Relaxed structures from a DFT study of P substituting for Al at the coincidence interface of Al-terminated θ-CuAl2(001) with Ti(0001)

They can include metastable forms and reference structures, such as a clean host or a free molecule. Learned potentials proposed many of the starting structures, and made any amorphous part.

A periodic cell (Al59Cu30PTi60), relaxed in r2SCAN with the first 33 atoms held:
150
Lattice="6.0007 6.0007 0 -12.0015 6.0007 0 -1.7239 -0.3663 21.6312" pbc="T T T"
Cu -4.832 5.656 0.276
Al -7.832 8.625 0.277
Al -4.163 10.399 0.41
Al -1.536 2.36 0.466
Ti 0.922 6.165 18.392
Ti -7.492 8.605 18.368
Ti -3.84 4.972 18.502
Ti -0.301 1.353 18.566
Ti -6.139 2.636 18.611
Ti 3.599 5.186 18.623
Ti -8.747 3.722 18.656
Ti -0.957 4.064 18.813
Ti -9.323 6.45 18.86
Ti -4.796 7.582 18.874
Ti 1.766 3.114 19.14
Ti -6.548 5.341 19.232
Ti -2.065 6.854 19.246
Ti -3.009 1.9 19.301
Ti -5.499 10.45 19.293
Cu -2.578 4.207 20.701
Cu 0.561 7.338 20.675
Cu -8.02 9.751 20.707
Al -4.906 3.702 20.839
Cu -11.01 6.674 20.825
Al 1.985 5.353 20.946
Al -6.831 7.6 20.859
Al -1.377 0.163 21.082
Al -0.518 2.738 21.098
Al -9.131 5.097 21.092
Al -7.426 2.849 21.201
Al -4.099 6.186 21.247
Cu -3.94 8.69 21.194
Al -0.828 5.589 21.53
Cu -3.759 7.776 1.331
Cu -6.806 10.813 1.308
Cu -0.876 4.762 1.404
Cu 2.138 7.686 1.389
Cu -9.951 7.753 1.385
Cu -6.676 4.499 1.49
Al -7.785 6.656 2.381
Al -5.879 8.633 2.466
Al 0.13 2.711 2.634
Al -2.887 3.759 2.611
Al 3.14 3.782 2.594
Al 1.187 5.686 2.647
Al -1.845 6.744 2.594
Al 4.215 6.714 2.622
Al -2.751 9.716 2.62
Al -10.736 5.664 2.667
Al -4.764 5.741 2.727
Al 0.136 8.576 2.722
Cu -9.773 7.694 3.748
Cu -6.771 10.676 3.727
Cu -3.791 1.704 3.78
Cu -0.837 4.728 3.793
Cu -3.806 7.771 3.811
Cu -6.784 4.741 3.859
Al 0.155 0.747 4.938
Al 1.253 3.765 4.929
Al 3.164 5.623 4.932
Al -7.724 8.645 4.917
Al -1.742 2.672 4.95
Al -4.709 3.767 5.002
Al -8.788 5.674 5.003
Al -2.846 5.716 5.029
Al 0.14 6.772 5.001
Al -4.744 9.764 4.972
Al -5.794 6.786 5.069
Al -1.723 8.681 5.063
Cu -3.756 1.692 6.143
Cu -9.771 7.704 6.128
Cu -6.774 10.688 6.145
Cu -0.794 4.722 6.177
Cu -6.697 4.729 6.266
Cu -3.739 7.773 6.251
Al -1.718 0.717 7.225
Al 0.176 2.66 7.213
Al -10.704 5.631 7.282
Al 1.311 5.567 7.266
Al -8.753 9.684 7.324
Al -5.772 2.615 7.365
Al -2.842 3.75 7.359
Al -7.673 6.782 7.37
Al -5.77 8.7 7.427
Al -2.706 9.801 7.441
Al -4.649 5.79 7.465
Al -1.795 6.656 7.535
Cu -3.717 1.586 8.53
Cu -9.798 7.61 8.535
Cu -0.792 4.579 8.62
Cu -6.713 10.727 8.627
Cu -6.551 4.7 8.724
Cu -3.705 7.859 8.744
Al -0.154 1.119 9.385
Al 1.289 3.598 9.615
Al 3.195 5.514 9.551
Al -1.52 8.542 9.63
Al 0.381 6.405 9.665
Al -4.62 10.083 9.688
Al -8.581 5.77 9.751
Al -7.962 8.767 9.779
Al -2.154 3.007 9.932
Al -5.8 7.099 9.89
Al -4.944 2.845 10.144
P -4.516 5.109 10.343
Ti -2.297 6.029 10.528
Ti -10.324 7.513 11.369
Ti -6.754 4.499 11.504
Ti -6.779 11.615 11.491
Ti 2.449 6.988 11.652
Ti -3.305 8.423 11.663
Ti 0.104 4.751 11.76
Ti -6.069 9.127 11.84
Ti -7.699 7.091 11.953
Ti 3.074 3.903 12.052
Ti -0.329 7.504 12.051
Ti -0.965 2.203 12.211
Ti -3.394 3.911 12.231
Ti -9.625 4.961 12.169
Ti -4.821 6.305 12.466
Ti -2.296 6.889 13.811
Ti -5.711 3.374 13.96
Ti 1.325 3.362 14.032
Ti 3.77 5.69 13.96
Ti -5.702 10.703 14.049
Ti -1.185 4.429 14.069
Ti -9.476 6.946 14.059
Ti -3.26 2.187 14.159
Ti -6.904 5.829 14.188
Ti 1.07 6.015 14.171
Ti -4.611 8.245 14.199
Ti -8.373 3.626 14.276
Ti -7.305 8.521 14.44
Ti -0.118 1.234 14.615
Ti -3.75 4.861 14.802
Ti -0.37 7.541 15.959
Ti -8.791 9.938 16.143
Ti -9.883 5.095 16.236
Ti -1.565 2.737 16.442
Ti -5.157 6.393 16.392
Ti 2.872 6.573 16.476
Ti -6.717 4.183 16.556
Ti 0.638 4.247 16.58
Ti -12.583 5.419 16.642
Ti -7.774 6.663 16.613
Ti -10.271 7.745 16.636
Ti -5.457 9.031 16.642
Ti -4.234 2.982 16.725
Ti -1.799 5.432 16.652
Ti -2.955 7.887 16.683

A periodic cell (Al59Cu30PTi60), relaxed in r2SCAN with the first 33 atoms held:
150
Lattice="6.0007 6.0007 0 -12.0015 6.0007 0 -1.7239 -0.3663 21.6312" pbc="T T T"
Cu -4.832 5.656 0.276
Al -7.832 8.625 0.277
Al -4.163 10.399 0.41
Al -1.536 2.36 0.466
Ti 0.922 6.165 18.392
Ti -7.492 8.605 18.368
Ti -3.84 4.972 18.502
Ti -0.301 1.353 18.566
Ti -6.139 2.636 18.611
Ti 3.599 5.186 18.623
Ti -8.747 3.722 18.656
Ti -0.957 4.064 18.813
Ti -9.323 6.45 18.86
Ti -4.796 7.582 18.874
Ti 1.766 3.114 19.14
Ti -6.548 5.341 19.232
Ti -2.065 6.854 19.246
Ti -3.009 1.9 19.301
Ti -5.499 10.45 19.293
Cu -2.578 4.207 20.701
Cu 0.561 7.338 20.675
Cu -8.02 9.751 20.707
Al -4.906 3.702 20.839
Cu -11.01 6.674 20.825
Al 1.985 5.353 20.946
Al -6.831 7.6 20.859
Al -1.377 0.163 21.082
Al -0.518 2.738 21.098
Al -9.131 5.097 21.092
Al -7.426 2.849 21.201
Al -4.099 6.186 21.247
Cu -3.94 8.69 21.194
Al -0.828 5.589 21.53
Cu -3.829 7.813 1.313
Cu -6.872 10.852 1.311
Cu -1.001 4.825 1.39
Cu -10.011 7.787 1.396
Cu 2.044 7.755 1.387
Cu -6.729 4.519 1.489
Al -7.894 6.685 2.386
Al -5.988 8.689 2.478
Al 0.048 2.775 2.642
Al -2.998 3.801 2.589
Al 3.032 3.838 2.579
Al 1.081 5.74 2.646
Al -1.955 6.796 2.589
Al 4.108 6.77 2.632
Al -2.833 9.747 2.61
Al -10.821 5.71 2.674
Al -4.9 5.793 2.722
Al 0.033 8.607 2.722
Cu -6.888 10.748 3.734
Cu -3.902 1.761 3.8
Cu -0.958 4.78 3.778
Cu -9.901 7.767 3.779
Cu -3.956 7.837 3.775
Cu -6.929 4.788 3.851
Al -3.031 5.762 4.936
Al 0.026 0.818 4.971
Al -1.874 2.726 4.978
Al -4.87 3.825 4.989
Al 1.115 3.853 4.964
Al 3.042 5.696 4.954
Al -8.956 5.754 5.011
Al 0.019 6.848 4.973
Al -5.999 6.864 5.008
Al -7.879 8.745 4.953
Al -1.895 8.748 5.021
Al -4.879 9.848 4.985
Cu -3.932 1.742 6.198
Cu -6.921 4.79 6.244
Cu -0.963 4.834 6.153
Cu -9.951 7.809 6.179
Cu -3.96 7.839 6.201
Cu -6.907 10.78 6.168
Al -1.916 6.921 7.193
Al -1.886 0.784 7.297
Al -5.909 2.765 7.341
Al -0.047 2.797 7.285
Al -3.071 3.876 7.272
Al 1.143 5.651 7.344
Al 3.115 3.771 7.353
Al -10.858 5.755 7.388
Al -4.942 5.84 7.386
Al -7.882 6.853 7.373
Al -5.965 8.766 7.415
Al -2.901 9.818 7.5
Cu -1.084 5.022 8.535
Cu -3.853 1.649 8.609
Cu -9.998 7.839 8.61
Cu -6.859 4.716 8.707
Cu -3.911 7.85 8.693
Cu -6.861 10.801 8.66
Al -0.318 1.143 9.514
Al -1.382 8.088 9.544
Al -2.18 3.202 9.745
Al 2.996 5.206 9.68
Al -3.372 5.692 9.68
Al -8.889 5.845 9.708
Al -4.749 9.999 9.689
Al 0.608 3.687 9.762
Al -7.882 8.682 9.784
Al -4.985 3.44 9.95
Al -5.93 6.758 9.864
P 0.722 6.375 10.013
Ti -1.294 5.492 11.29
Ti -3.263 1.304 11.372
Ti -10.277 7.818 11.407
Ti -7.114 4.256 11.473
Ti -3.206 8.108 11.484
Ti -6.768 11.561 11.57
Ti -7.789 6.923 11.922
Ti -5.902 8.844 11.862
Ti -0.839 2.503 12.04
Ti 1.39 4.923 11.953
Ti 0.005 7.655 12.046
Ti -3.411 3.929 12.083
Ti -9.815 4.89 12.151
Ti -4.842 6.072 12.351
Ti -8.399 9.558 12.408
Ti -2.069 6.972 13.871
Ti -5.59 3.416 14.018
Ti -0.976 4.501 13.982
Ti 3.787 5.702 14.002
Ti -3.131 2.216 14.076
Ti 1.47 3.314 14.106
Ti -9.424 6.856 14.072
Ti -4.489 8.102 14.139
Ti -5.749 10.553 14.085
Ti -8.33 3.608 14.155
Ti -6.853 5.752 14.162
Ti 1.15 6.073 14.378
Ti -0.064 1.176 14.458
Ti -7.168 8.329 14.551
Ti -3.57 4.892 14.682
Ti -0.287 7.556 16.011
Ti -8.672 9.923 16.12
Ti -9.832 5.027 16.196
Ti -1.452 2.744 16.34
Ti -5.094 6.342 16.356
Ti -3.028 0.593 16.494
Ti -6.671 4.153 16.562
Ti 0.729 4.227 16.614
Ti -1.732 5.422 16.622
Ti -10.226 7.707 16.623
Ti -5.397 8.991 16.648
Ti -4.152 3.005 16.68
Ti -12.501 5.408 16.678
Ti -7.721 6.583 16.655
Ti -2.905 7.889 16.675

A periodic cell (Al59Cu30PTi60), relaxed in r2SCAN with the first 33 atoms held:
150
Lattice="6.0007 6.0007 0 -12.0015 6.0007 0 -1.7239 -0.3663 21.6312" pbc="T T T"
Cu -4.832 5.656 0.276
Al -7.832 8.625 0.277
Al -4.163 10.399 0.41
Al -1.536 2.36 0.466
Ti 0.922 6.165 18.392
Ti -7.492 8.605 18.368
Ti -3.84 4.972 18.502
Ti -0.301 1.353 18.566
Ti -6.139 2.636 18.611
Ti 3.599 5.186 18.623
Ti -8.747 3.722 18.656
Ti -0.957 4.064 18.813
Ti -9.323 6.45 18.86
Ti -4.796 7.582 18.874
Ti 1.766 3.114 19.14
Ti -6.548 5.341 19.232
Ti -2.065 6.854 19.246
Ti -3.009 1.9 19.301
Ti -5.499 10.45 19.293
Cu -2.578 4.207 20.701
Cu 0.561 7.338 20.675
Cu -8.02 9.751 20.707
Al -4.906 3.702 20.839
Cu -11.01 6.674 20.825
Al 1.985 5.353 20.946
Al -6.831 7.6 20.859
Al -1.377 0.163 21.082
Al -0.518 2.738 21.098
Al -9.131 5.097 21.092
Al -7.426 2.849 21.201
Al -4.099 6.186 21.247
Cu -3.94 8.69 21.194
Al -0.828 5.589 21.53
Cu -3.839 7.81 1.314
Cu -6.88 10.86 1.307
Cu -1.038 4.855 1.387
Cu -10.031 7.785 1.384
Cu 2.035 7.761 1.382
Cu -6.735 4.519 1.489
Al -7.916 6.683 2.368
Al -6 8.693 2.469
Al 0.036 2.8 2.63
Al -3.02 3.818 2.575
Al 3.011 3.848 2.559
Al 1.06 5.751 2.643
Al -1.974 6.816 2.616
Al 4.11 6.779 2.637
Al -2.852 9.744 2.613
Al -10.836 5.713 2.659
Al -4.921 5.807 2.733
Al 0.021 8.61 2.721
Cu -6.903 10.741 3.732
Cu -3.91 1.775 3.786
Cu -6.954 4.795 3.845
Cu -0.981 4.795 3.776
Cu -9.92 7.782 3.756
Cu -3.989 7.845 3.793
Al -7.902 8.75 4.949
Al 0.026 0.806 4.966
Al -1.867 2.734 4.955
Al -4.892 3.834 4.99
Al 1.098 3.866 4.959
Al 3.034 5.702 4.955
Al -8.978 5.776 4.987
Al -3.062 5.786 4.964
Al -6.028 6.872 5.035
Al 0 6.865 4.972
Al -1.938 8.744 5.03
Al -4.9 9.852 4.989
Cu -0.99 4.843 6.148
Cu -3.91 1.774 6.159
Cu -6.95 4.756 6.23
Cu -9.972 7.828 6.156
Cu -6.912 10.767 6.176
Cu -4.006 7.864 6.257
Al -1.974 6.913 7.244
Al -1.853 0.76 7.282
Al -0.061 2.804 7.281
Al 3.117 3.783 7.34
Al -3.064 3.903 7.277
Al 1.165 5.679 7.257
Al -7.935 6.818 7.347
Al -5.915 2.696 7.361
Al -10.922 5.813 7.369
Al -4.966 5.822 7.375
Al -3.046 9.918 7.39
Al -6.01 8.774 7.511
Cu -3.753 1.721 8.543
Cu -1.047 5.019 8.538
Cu -10.037 7.871 8.603
Cu -6.907 4.618 8.652
Cu -6.814 10.792 8.746
Cu -3.999 7.89 8.798
Al -0.316 1.164 9.538
Al -1.416 8.035 9.613
Al 3.037 5.282 9.69
Al -3.412 5.669 9.681
Al -7.939 8.703 9.746
Al -2.179 3.226 9.765
Al 0.613 3.707 9.794
Al -8.918 6.004 9.777
Al 0.666 6.408 9.811
Al -6.083 6.639 9.764
Al -5.018 3.317 9.977
P -3.394 9.675 10.142
Ti -5.6 8.993 11.281
Ti -3.282 1.345 11.407
Ti -7.139 4.318 11.427
Ti -1.332 5.455 11.358
Ti -10.262 7.887 11.473
Ti -6.734 11.693 11.66
Ti -2.961 7.909 11.754
Ti 1.439 4.963 11.984
Ti -7.579 7.091 11.966
Ti -0.876 2.517 12.084
Ti -3.452 3.955 12.077
Ti -0.035 7.612 12.125
Ti -9.755 4.976 12.21
Ti -4.943 6.091 12.273
Ti -8.253 9.608 12.369
Ti -5.62 3.392 14.016
Ti -0.953 4.478 14.022
Ti 3.803 5.728 14.017
Ti -4.591 8.105 14.012
Ti -5.766 10.544 14.023
Ti -3.161 2.233 14.102
Ti 1.533 3.346 14.093
Ti -9.368 6.9 14.086
Ti -2.07 6.933 14.054
Ti -8.374 3.552 14.221
Ti -6.88 5.7 14.17
Ti 1.144 6.075 14.422
Ti -0.012 1.187 14.458
Ti -7.177 8.306 14.581
Ti -3.6 4.893 14.665
Ti -0.277 7.549 16.057
Ti -8.662 9.927 16.135
Ti -9.85 5.049 16.168
Ti -1.444 2.731 16.331
Ti -5.087 6.357 16.341
Ti -3.023 0.595 16.508
Ti -6.665 4.15 16.561
Ti 0.733 4.219 16.617
Ti -1.744 5.407 16.632
Ti -10.211 7.712 16.626
Ti -5.394 8.995 16.608
Ti -4.146 3.008 16.683
Ti -12.501 5.41 16.665
Ti -7.722 6.564 16.677
Ti -2.91 7.878 16.687

A slab (Al59Cu30PTi60, net moment 6.5 μB), relaxed in r2SCAN with the first 33 atoms held:
150
Lattice="6.0007 6.0007 0 -12.0015 6.0007 0 0 0 32.61" pbc="T T F"
Ti -7.492 8.605 13.248
Ti 0.922 6.165 13.272
Ti -0.301 1.353 13.446
Ti -3.84 4.972 13.382
Ti 3.599 5.186 13.503
Ti -0.138 8.637 13.491
Ti -2.746 9.723 13.536
Ti -0.957 4.064 13.693
Ti -9.323 6.45 13.74
Ti -4.796 7.582 13.754
Ti 1.766 3.114 14.02
Ti -6.548 5.341 14.112
Ti -2.065 6.854 14.126
Ti -3.009 1.9 14.181
Ti -5.499 10.45 14.173
Cu -2.578 4.207 15.581
Cu 0.561 7.338 15.555
Cu -8.02 9.751 15.587
Al -4.906 3.702 15.719
Cu -11.01 6.674 15.705
Al -6.831 7.6 15.739
Al 1.985 5.353 15.826
Al -0.518 2.738 15.978
Al -9.131 5.097 15.972
Al 4.624 6.164 15.962
Al -4.099 6.186 16.127
Cu -3.94 8.69 16.074
Al -1.425 8.85 16.081
Al -0.828 5.589 16.41
Cu -6.556 5.29 16.787
Al -9.556 8.259 16.788
Al -5.887 10.033 16.922
Al -3.26 1.994 16.977
Ti -2.148 5.583 6.497
Ti -7.035 4.197 6.624
Ti 2.476 6.78 6.648
Ti 1.298 1.798 6.702
Ti 0.706 4.709 6.694
Ti 5.409 5.876 6.681
Ti -7.882 7.08 6.691
Ti -3.023 8.299 6.705
Ti -5.912 8.974 6.737
Ti -3.986 3.598 6.791
Ti -1.342 2.506 7.038
Ti -9.729 4.928 7.021
Ti 3.449 3.721 7.109
Ti -0.162 7.314 7.093
Ti -4.889 6.175 7.161
Ti -5.763 3.295 8.896
Ti -1.037 4.47 8.863
Ti 3.782 5.667 8.858
Ti -6.855 5.791 8.934
Ti -9.431 6.827 8.95
Ti -5.67 10.605 8.948
Ti -3.253 2.194 9.021
Ti 1.502 3.341 8.954
Ti -2.108 6.993 8.965
Ti -4.588 8.093 8.999
Ti 1.14 6.019 9.184
Ti -2.455 9.676 9.19
Ti -0.115 1.258 9.264
Ti -7.256 8.429 9.251
Ti -3.658 4.854 9.35
Ti 3.292 3.898 11.037
Ti -0.283 7.497 10.978
Ti -1.501 2.715 11.233
Ti -9.888 5.051 11.231
Ti -5.096 6.324 11.204
Ti -6.715 4.165 11.437
Ti 2.921 6.586 11.381
Ti 0.681 4.22 11.47
Ti -1.818 5.38 11.46
Ti -7.74 6.627 11.467
Ti -10.268 7.713 11.485
Ti -5.463 8.986 11.487
Ti -6.55 11.444 11.508
Ti -4.184 3.031 11.553
Ti -2.935 7.878 11.587
Cu 3.397 4.488 17.818
Cu -5.541 7.427 17.822
Cu 0.268 1.41 17.898
Cu -2.72 4.458 17.91
Cu 0.333 7.369 17.895
Cu -2.457 10.135 17.978
Al -9.61 6.314 18.885
Al -7.693 8.318 18.966
Al -1.657 2.409 19.148
Al -4.712 3.426 19.101
Al 1.293 3.467 19.076
Al -3.664 6.42 19.119
Al 2.386 6.402 19.145
Al -4.564 9.356 19.112
Al -6.611 5.392 19.229
Al -0.647 5.365 19.163
Al -1.683 8.226 19.207
Al -6.552 11.343 19.164
Cu 3.38 4.382 20.231
Cu 0.378 1.388 20.285
Cu -8.653 4.393 20.319
Cu -2.672 4.39 20.303
Cu -5.678 7.432 20.281
Cu 0.373 7.392 20.297
Al 2.38 2.379 21.443
Al -3.598 2.355 21.494
Al -0.604 3.449 21.517
Al -6.6 3.451 21.499
Al 1.296 5.336 21.484
Al -10.693 5.35 21.462
Al -4.718 5.376 21.491
Al -1.707 6.445 21.502
Al -7.728 6.465 21.505
Al 4.324 6.453 21.495
Al -3.628 8.327 21.532
Al -6.615 9.441 21.466
Cu 3.351 4.433 22.65
Cu 0.364 1.42 22.722
Cu -8.657 4.382 22.69
Cu -2.666 4.413 22.694
Cu -5.685 7.393 22.716
Cu 0.344 7.42 22.677
Al -4.734 3.493 23.833
Al -0.59 5.362 23.83
Al -9.63 6.431 23.792
Al 2.409 6.495 23.805
Al -7.735 8.398 23.794
Al -1.659 2.38 23.917
Al 1.348 3.446 23.9
Al -3.639 6.463 23.875
Al -1.727 8.351 23.867
Al -4.717 9.447 23.866
Al -6.568 11.379 23.863
Al -6.662 5.407 23.958
Cu -8.652 4.421 25.138
Cu -2.635 4.409 25.145
Cu 3.363 4.424 25.079
Cu 0.326 7.409 25.11
Cu 0.386 1.41 25.223
Cu -5.752 7.418 25.225
Al -8.162 6.87 25.975
Al -3.639 2.361 26.101
Al -6.569 3.481 26.096
Al -0.468 3.58 26.115
Al -4.724 5.318 26.125
Al 1.351 5.414 26.105
Al -1.744 6.495 26.099
Al 4.173 6.487 26.079
Al -3.61 8.347 26.133
Al -6.538 9.6 26.073
Al -4.596 11.269 26.366
P -10.184 7.422 27.113

A slab (Al59Cu30PTi60, net moment 2.6 μB), relaxed in r2SCAN with the first 33 atoms held:
150
Lattice="6.0007 6.0007 0 -12.0015 6.0007 0 0 0 32.61" pbc="T T F"
Ti -7.492 8.605 13.248
Ti 0.922 6.165 13.272
Ti -0.301 1.353 13.446
Ti -3.84 4.972 13.382
Ti 3.599 5.186 13.503
Ti -0.138 8.637 13.491
Ti -2.746 9.723 13.536
Ti -0.957 4.064 13.693
Ti -9.323 6.45 13.74
Ti -4.796 7.582 13.754
Ti 1.766 3.114 14.02
Ti -6.548 5.341 14.112
Ti -2.065 6.854 14.126
Ti -3.009 1.9 14.181
Ti -5.499 10.45 14.173
Cu -2.578 4.207 15.581
Cu 0.561 7.338 15.555
Cu -8.02 9.751 15.587
Al -4.906 3.702 15.719
Cu -11.01 6.674 15.705
Al -6.831 7.6 15.739
Al 1.985 5.353 15.826
Al -0.518 2.738 15.978
Al -9.131 5.097 15.972
Al 4.624 6.164 15.962
Al -4.099 6.186 16.127
Cu -3.94 8.69 16.074
Al -1.425 8.85 16.081
Al -0.828 5.589 16.41
Cu -6.556 5.29 16.787
Al -9.556 8.259 16.788
Al -5.887 10.033 16.922
Al -3.26 1.994 16.977
P -10.137 6.111 5.237
Ti -7.056 4.313 6.459
Ti -8.072 7.057 6.522
Ti 1.308 2.001 6.626
Ti -4.334 3.431 6.553
Ti 5.648 5.85 6.571
Ti 0.469 4.738 6.656
Ti 2.553 6.55 6.652
Ti -2.38 5.281 6.769
Ti -2.804 8.238 6.758
Ti -5.883 8.966 6.776
Ti -1.373 2.498 7.083
Ti 3.556 3.758 7.082
Ti -4.992 6.144 7.141
Ti -0.102 7.354 7.107
Ti -9.655 4.868 7.227
Ti -3.32 2.222 8.904
Ti -5.848 3.335 8.874
Ti 1.543 3.427 8.916
Ti 3.86 5.728 8.873
Ti -6.966 5.799 8.91
Ti -0.988 4.421 8.981
Ti -9.422 6.933 8.997
Ti -2.075 6.905 8.997
Ti -4.551 8.067 8.98
Ti -5.691 10.573 8.997
Ti 1.169 6.034 9.201
Ti -0.043 1.254 9.264
Ti -3.683 4.829 9.312
Ti -7.21 8.417 9.274
Ti -2.449 9.578 9.317
Ti 3.322 3.922 11.011
Ti -0.287 7.499 10.979
Ti -1.513 2.689 11.21
Ti -9.876 5.1 11.164
Ti -5.106 6.321 11.162
Ti -6.699 4.168 11.446
Ti 2.934 6.593 11.381
Ti -4.181 3.029 11.517
Ti 0.687 4.223 11.47
Ti -1.819 5.362 11.496
Ti -7.728 6.632 11.486
Ti -10.246 7.744 11.51
Ti -5.423 8.99 11.504
Ti -6.53 11.447 11.528
Ti -2.933 7.838 11.61
Cu 3.401 4.486 17.825
Cu -5.538 7.423 17.818
Cu 0.265 1.405 17.893
Cu -2.709 4.449 17.91
Cu 0.334 7.379 17.907
Cu -2.441 10.131 17.978
Al -9.605 6.301 18.855
Al -7.692 8.311 18.953
Al -4.695 3.415 19.137
Al 1.293 3.471 19.07
Al -3.657 6.411 19.107
Al -4.543 9.351 19.104
Al -1.656 2.405 19.151
Al -6.588 5.374 19.225
Al -0.638 5.372 19.175
Al 2.385 6.405 19.162
Al -1.677 8.226 19.234
Al -6.54 11.329 19.176
Cu 3.38 4.373 20.243
Cu 0.389 1.385 20.264
Cu -8.64 4.404 20.314
Cu -2.663 4.399 20.315
Cu -5.668 7.434 20.266
Cu 0.379 7.387 20.331
Al -3.594 2.352 21.52
Al 2.379 2.379 21.469
Al -6.589 3.434 21.523
Al -0.599 3.453 21.501
Al 1.311 5.345 21.513
Al -10.674 5.358 21.464
Al -4.706 5.362 21.491
Al -1.676 6.438 21.545
Al 4.317 6.439 21.48
Al -7.718 6.471 21.497
Al -3.591 8.334 21.522
Al -6.601 9.45 21.462
Cu 0.352 1.379 22.673
Cu -8.649 4.397 22.684
Cu -2.659 4.405 22.718
Cu 3.368 4.407 22.674
Cu -5.652 7.408 22.664
Cu 0.369 7.4 22.754
Al -1.683 2.328 23.819
Al 1.299 3.441 23.838
Al -6.589 5.355 23.837
Al -9.602 6.459 23.838
Al -7.705 8.362 23.83
Al -4.743 9.496 23.812
Al -4.68 3.434 23.944
Al -0.599 5.351 23.917
Al 2.424 6.429 23.86
Al -3.6 6.485 23.856
Al -1.69 8.366 23.888
Al 5.327 5.414 23.964
Cu 0.362 1.415 25.122
Cu -8.666 4.422 25.127
Cu 3.319 4.381 25.132
Cu -5.668 7.434 25.111
Cu -2.669 4.418 25.174
Cu 0.388 7.413 25.238
Al -3.291 2.107 26.029
Al -0.621 3.425 26.147
Al -6.581 3.54 26.115
Al 1.243 5.252 26.116
Al -4.751 5.382 26.102
Al -7.73 6.495 26.091
Al -1.771 6.529 26.128
Al -9.597 8.338 26.142
Al -3.634 8.385 26.112
Al -6.597 9.49 26.098
Al -4.744 11.323 26.09

A slab (Al60Cu30Ti60, net moment 3.8 μB), relaxed in r2SCAN with the first 33 atoms held:
150
Lattice="6.0007 6.0007 0 -12.0015 6.0007 0 0 0 32.61" pbc="T T F"
Ti -7.492 8.605 13.248
Ti 0.922 6.165 13.272
Ti -0.301 1.353 13.446
Ti -3.84 4.972 13.382
Ti 3.599 5.186 13.503
Ti -0.138 8.637 13.491
Ti -2.746 9.723 13.536
Ti -0.957 4.064 13.693
Ti -9.323 6.45 13.74
Ti -4.796 7.582 13.754
Ti 1.766 3.114 14.02
Ti -6.548 5.341 14.112
Ti -2.065 6.854 14.126
Ti -3.009 1.9 14.181
Ti -5.499 10.45 14.173
Cu -2.578 4.207 15.581
Cu 0.561 7.338 15.555
Cu -8.02 9.751 15.587
Al -4.906 3.702 15.719
Cu -11.01 6.674 15.705
Al -6.831 7.6 15.739
Al 1.985 5.353 15.826
Al -0.518 2.738 15.978
Al -9.131 5.097 15.972
Al 4.624 6.164 15.962
Al -4.099 6.186 16.127
Cu -3.94 8.69 16.074
Al -1.425 8.85 16.081
Al -0.828 5.589 16.41
Cu -6.556 5.29 16.787
Al -9.556 8.259 16.788
Al -5.887 10.033 16.922
Al -3.26 1.994 16.977
Ti -7.089 4.218 6.649
Ti -2.26 5.397 6.649
Ti 1.303 1.816 6.681
Ti -4.12 3.524 6.715
Ti 0.632 4.688 6.693
Ti 5.429 5.882 6.692
Ti 2.484 6.719 6.656
Ti -7.861 7.094 6.711
Ti -2.996 8.283 6.721
Ti -5.906 9.007 6.728
Ti -1.341 2.509 7.002
Ti -9.748 4.907 7.015
Ti 3.451 3.732 7.094
Ti -4.943 6.152 7.132
Ti -0.175 7.324 7.097
Ti -5.8 3.288 8.903
Ti 1.524 3.35 8.939
Ti -1.03 4.433 8.908
Ti 3.789 5.669 8.866
Ti -9.445 6.821 8.935
Ti -3.256 2.212 8.976
Ti -6.878 5.783 8.954
Ti -2.104 6.968 8.967
Ti -4.606 8.07 8.976
Ti -5.664 10.606 8.962
Ti -0.121 1.278 9.245
Ti 1.132 6.028 9.167
Ti -7.268 8.435 9.245
Ti -2.488 9.662 9.198
Ti -3.689 4.863 9.31
Ti 3.291 3.902 11.046
Ti -0.294 7.481 10.989
Ti -9.892 5.053 11.246
Ti -5.106 6.314 11.214
Ti -1.515 2.696 11.255
Ti -6.734 4.16 11.437
Ti 2.905 6.588 11.371
Ti -4.196 3.041 11.524
Ti 0.671 4.224 11.46
Ti -1.84 5.368 11.462
Ti 5.448 5.452 11.505
Ti -7.748 6.634 11.471
Ti -10.278 7.717 11.477
Ti -5.47 8.982 11.476
Ti -2.944 7.87 11.582
Cu 3.397 4.488 17.821
Cu -5.544 7.426 17.824
Cu 0.266 1.409 17.89
Cu -2.719 4.457 17.904
Cu 0.331 7.378 17.901
Cu -2.449 10.141 17.983
Al -9.605 6.313 18.861
Al -7.693 8.319 18.952
Al -1.661 2.411 19.134
Al -4.709 3.426 19.104
Al 1.29 3.477 19.061
Al -3.662 6.42 19.105
Al 2.39 6.409 19.146
Al -4.552 9.36 19.105
Al -6.6 5.394 19.228
Al -0.646 5.374 19.162
Al -1.685 8.233 19.221
Al -6.548 11.337 19.163
Cu 3.377 4.376 20.234
Cu 0.383 1.39 20.256
Cu -8.648 4.41 20.325
Cu -2.674 4.4 20.296
Cu -5.669 7.443 20.278
Cu 0.376 7.395 20.309
Al -9.618 8.377 21.445
Al -3.599 2.358 21.49
Al -6.601 3.446 21.512
Al -0.607 3.46 21.479
Al 1.302 5.346 21.485
Al -10.676 5.371 21.467
Al -4.715 5.377 21.483
Al -1.693 6.449 21.503
Al 4.311 6.446 21.463
Al -7.716 6.473 21.502
Al -3.605 8.349 21.523
Al -6.612 9.449 21.463
Cu 0.346 1.405 22.657
Cu -8.653 4.406 22.709
Cu -2.664 4.416 22.686
Cu 3.35 4.414 22.66
Cu -5.66 7.417 22.695
Cu 0.354 7.404 22.71
Al -1.711 2.352 23.832
Al 1.305 3.452 23.832
Al -6.601 11.354 23.833
Al -4.713 3.466 23.862
Al -6.604 5.37 23.869
Al -0.598 5.351 23.859
Al -9.605 6.467 23.851
Al -3.601 6.475 23.857
Al 2.402 6.453 23.854
Al -7.713 8.37 23.851
Al -1.698 8.36 23.883
Al -4.709 9.467 23.868
Cu 0.347 1.406 25.114
Cu -2.656 4.411 25.132
Cu 3.344 4.411 25.133
Cu -8.657 4.412 25.167
Cu -5.662 7.424 25.156
Cu 0.353 7.406 25.167
Al -3.55 2.32 26.079
Al -6.552 3.513 26.1
Al -0.586 3.47 26.078
Al 1.254 5.297 26.08
Al -4.723 5.353 26.099
Al -7.756 6.514 26.092
Al -1.733 6.477 26.104
Al 4.281 6.483 26.079
Al -9.599 8.348 26.101
Al -3.568 8.315 26.1
Al -6.582 9.512 26.093
Al -4.741 11.339 26.092
